DFT results

crystal	case	theory	remark	result
wurtzite Ga0.75Sc0.25N with Y on 8.33% of the cation sites	stress-free, one quasi-random Ga32Sc12Y4N48 cell, uniform polarization reversal through the layered hexagonal structure	r2SCAN meta-GGA	-	spontaneous polarisation along c, taken as half the switched charge 112.9 μC/cm²
Zn/O co-substituted wurtzite Al0.75Sc0.25N (4.17% of cation sites Zn, 4.17% of anion sites O)	stress-free, single Al34Sc12Zn2N46O2 special quasirandom structure, collective polarization reversal through the hexagonal-BN-like intermediate	DFT (PBEsol)	-	spontaneous polarisation along c, taken as half the switched charge 115.2 μC/cm²
Sc-doped wurtzite AlN with Sc on 16.7% of cation sites	stress-free, single Al40Sc8N48 special quasirandom structure, collective polarization reversal through the hexagonal-BN-like intermediate	DFT (PBEsol)	-	spontaneous polarisation along c, taken as half the switched charge 122.3 μC/cm²
Gd-doped wurtzite GaN with Gd on 8.33% of cation sites	(0001) layer under equibiaxial strain of 0%, one Ga44Gd4N48 special quasi-random cell, domain-wall-free polarity inversion through the h-BN-like layered structure	r2SCAN+rVV10	-	spontaneous polarisation along c, taken as half the switched charge 127.2 μC/cm²; mean anion–cation relative displacement 1.261 Å; path-averaged effective charge of an anion -2.98 e
wurtzite ZnO with Mg on 50% of the cation sites	(0001) film at +3% biaxial strain, one quasi-random Zn24Mg24O48 cell, uniform polarization reversal through the layered hexagonal structure	r2SCAN+rVV10	-	spontaneous polarisation along c, taken as half the switched charge 62.7 μC/cm²; mean anion–cation relative displacement 0.889 Å; path-averaged effective charge of an anion -2.09 e
polar orthorhombic (Pca21) HfO2	(111) film, ε_biax = -1%, homogeneous ferroelectric switching, layer-swapping path (polar to spacer, spacer to polar)	r2SCAN meta-GGA	not checked against measurements	spontaneous polarisation along c, taken as half the switched charge 54.2 μC/cm²
Gd-doped wurtzite AlN with Gd on 33.3% of cation sites	(0001) layer under equibiaxial strain of -2%, one Al32Gd16N48 special quasi-random cell, domain-wall-free polarity inversion through the h-BN-like layered structure	DFT-LDA	-	spontaneous polarisation along c, taken as half the switched charge 120.3 μC/cm²
wurtzite AlN with Sc on 8.33% of the cation sites	(0001) film at +2% biaxial strain, one quasi-random Al44Sc4N48 cell, uniform polarization reversal through the layered hexagonal structure	DFT-LDA	-	spontaneous polarisation along c, taken as half the switched charge 118.9 μC/cm²
Gd-doped wurtzite AlN with Gd on 8.33% of cation sites	stress-free, single Al44Gd4N48 special quasirandom structure, collective polarization reversal through the hexagonal-BN-like intermediate	DFT-LDA	-	spontaneous polarisation along c, taken as half the switched charge 128.2 μC/cm²
polar orthorhombic (Pca21) ZrO2	(111) film at +2% biaxial strain, uniform polarization reversal with the polar and spacer layers swapping roles	DFT-LDA	not checked against measurements	spontaneous polarisation along c, taken as half the switched charge 51.2 μC/cm²
wurtzite Al0.67Sc0.33N with Ga on 16.7% of the cation sites	(0001) film at +1% biaxial strain, one quasi-random Al24Sc16Ga8N48 cell, uniform polarization reversal through the layered hexagonal structure	r2SCAN meta-GGA	-	spontaneous polarisation along c, taken as half the switched charge 106.9 μC/cm²
Y-doped wurtzite GaN with Y on 16.7% of cation sites	(0001) layer under equibiaxial strain of -1%, one Ga40Y8N48 special quasi-random cell, domain-wall-free polarity inversion through the h-BN-like layered structure	DFT (PBEsol)	-	spontaneous polarisation along c, taken as half the switched charge 125.2 μC/cm²
cation-deficient wurtzite Zn0.67Mg0.33O with 2.08% of cation sites vacant to compensate Y on 4.17% of cation sites	stress-free, single Zn29Mg16Y2O48 special quasirandom structure, collective polarization reversal through the hexagonal-BN-like intermediate	r2SCAN+rVV10	-	spontaneous polarisation along c, taken as half the switched charge 72.3 μC/cm²; mean anion–cation relative displacement 1.065 Å; path-averaged effective charge of an anion -2.01 e
AlN (wurtzite), B content 8.33% of all cation sites, adjacent basal planes filled in turn by B	mechanically free, Al44B4N48 cell, homogeneous polarity inversion along the layered hexagonal pathway	DFT-LDA	-	spontaneous polarisation along c, taken as half the switched charge 140.8 μC/cm²
Y-doped wurtzite Al0.75Sc0.25N with Y on 4.17% of cation sites	stress-free, single Al34Sc12Y2N48 special quasirandom structure, collective polarization reversal through the hexagonal-BN-like intermediate	DFT (PBEsol)	-	spontaneous polarisation along c, taken as half the switched charge 112.2 μC/cm²
Sc-doped wurtzite AlN with Sc on 33.3% of cation sites	(0001) layer under equibiaxial strain of +1%, one Al32Sc16N48 special quasi-random cell, domain-wall-free polarity inversion through the h-BN-like layered structure	r2SCAN meta-GGA	-	spontaneous polarisation along c, taken as half the switched charge 104.4 μC/cm²